Simulation summary

Crystal & Symmetry & Theory & Remark & Result \\
\hline
Ge$_{3}$N$_{4}$ & I$\bar{4}$3d & r²SCAN & signs depend on the cell's orientation & piezoelectric stress constant (e$_{14}$) -0.24 C/m2 \\
BaGa$_{2}$SiSe$_{6}$ & P1 & r2SCAN+rVV10 and r2SCAN & signs depend on the cell's orientation & piezoelectric stress constant (e$_{21}$) -0.01 C/m2; piezoelectric stress constant (e$_{22}$) -0.29 C/m2; piezoelectric stress constant (e$_{23}$) -0.13 C/m2; piezoelectric stress constant (e$_{24}$) -0.13 C/m2; piezoelectric stress constant (e$_{25}$) -0.13 C/m2; piezoelectric stress constant (e$_{26}$) -0.07 C/m2 \\
Gd$_{3}$CuGeS$_{7}$ & P6$_{3}$ & r2SCAN and HSE06 & signs depend on the cell's orientation & piezoelectric stress constant (e$_{14}$) 0.07 C/m2; piezoelectric stress constant (e$_{15}$) 0.24 C/m2; piezoelectric stress constant (e$_{31}$) 0.41 C/m2; piezoelectric stress constant (e$_{33}$) -1.67 C/m2 \\
HfSnO$_{4}$ & I$\bar{4}$m2 & r²SCAN & signs depend on the cell's orientation & piezoelectric stress constant (e$_{15}$) 0.06 C/m2; piezoelectric stress constant (e$_{31}$) -0.26 C/m2 \\